Simulation summary

When vacancy-compensated, anion-doped Pca2₁ Hf0.5Zr0.5O2 with N on 3.12% of anion sites and 1.56% of O sites empty (clamped to the polar phase's (111) plane at +2% biaxial strain, in its own lowest orientation, one quasi-random Hf16Zr16O61N2 cell) is calculated with r2SCAN+rVV10, the mean atomic charge of Hf from Bader analysis is 2.72 e, the mean atomic charge of Zr from Bader analysis is 2.67 e, the mean atomic charge of O from Bader analysis is -1.36 e and the mean atomic charge of N from Bader analysis is -1.71 e.